First-principles data

LDA predicts that a (010)-oriented Pb$_3$SnSe$_2$Te$_2$ surface (Cm) (6.6-Å-thick slab) (remark: doubtful: it includes the strain energy of another functional's geometry) has a specific surface energy of 0.5 J/m2. HSE predicts that a (100)-oriented Ti$_4$Fe surface (I4/m) (14.1-Å-thick slab) (remark: doubtful: it includes the strain energy of another functional's geometry) has a specific surface energy of 2.6 J/m2. r2SCAN+SOC predicts that a (001)-oriented Ga$_2$AsSb surface (P2$_1$) (10.9-Å-thick slab) (remark: doubtful: it includes the strain energy of another functional's geometry) has a specific surface energy of 0.4 J/m2. GGA-PBEsol predicts that a (010)-oriented Sc$_6$As$_5$Se surface (C2/m) (5.7-Å-thick slab) has a specific surface energy of 1.7 J/m2. TM gives YMn₂Si₂ (100) (I4/mmm, tetragonal) (slab thickness = 3.8 Å) (remark: doubtful: it includes the strain energy of another functional's geometry) a specific surface energy of 2.4 J/m2. r²SCAN gives a (010)-oriented MnP-type iridium monosilicide surface (Pnma) (9.7-Å-thick slab) a specific surface energy of 2.1 J/m2. HSE predicts that a (010)-oriented Ni$_6$GaAl$_5$ surface (Cmmm) (12.2-Å-thick slab) (remark: doubtful: it includes the strain energy of another functional's geometry) has a specific surface energy of 1.8 J/m2. SevenNet-0 (machine-learned potential) gives a (110)-oriented Ti$_4$RuFe$_3$ surface (P4/mmm) (6.3-Å-thick slab) a specific surface energy of 1.9 J/m2. SCAN+rVV10 gives a (10$\bar{1}$0)-oriented Ca$_3$Ag$_3$AsSb$_2$ surface (P$\bar{6}$2m) (6.3-Å-thick slab) a specific surface energy of 1.0 J/m2. GGA-PBEsol gives a (110)-oriented NiAu$_4$ surface (I4/m) (8.9-Å-thick slab) a specific surface energy of 1.4 J/m2. SG4 predicts that a (100)-oriented Co$_5$NiAl$_6$ surface (P2/m) (18.0-Å-thick slab) (remark: doubtful: it includes the strain energy of another functional's geometry) has a specific surface energy of 2.3 J/m2. HSE predicts that a (11$\bar{2}$0)-oriented LaAuSn surface (P6$_3$mc) (7.1-Å-thick slab) (remark: doubtful: it includes the strain energy of another functional's geometry) has a specific surface energy of 1.1 J/m2. HSE12 predicts that a (11$\bar{2}$0)-oriented La$_2$AsTe surface (R$\bar{3}$m) (11.0-Å-thick slab) (remark: doubtful: it includes the strain energy of another functional's geometry) has a specific surface energy of 1.0 J/m2. HISS predicts that a (100)-oriented barium zinc oxide surface (Pna2$_1$) (15.8-Å-thick slab) (remark: doubtful: it includes the strain energy of another functional's geometry) has a specific surface energy of 0.5 J/m2. HSE predicts that the (001) surface of MnCoGe (Pnma) (10.5 Å film) (remark: doubtful: it includes the strain energy of another functional's geometry) has a specific surface energy of 1.5 J/m2. GAM gives the (010) surface of Rh3Co7 (Amm2) (12.8 Å film) (remark: doubtful: it includes the strain energy of another functional's geometry) a specific surface energy of 2.3 J/m2.